Computed values

We ran HISS on interstitial carbon close to the interface of SiO₂ with the (1-100) face of 4H-SiC (6.2 Å into 4H-SiC from interface 2, configuration with 1 C + 2 Si neighbours in the +2 state and 4 Si neighbours in the -2 state) (remark: one site in one model; the same calculation in HSE06 missed its lab check) and found that its ε(+2/+1) − E_VBM, 4H-SiC is 0.97 eV and its ε(+1/0) − E_VBM, 4H-SiC is 1.72 eV.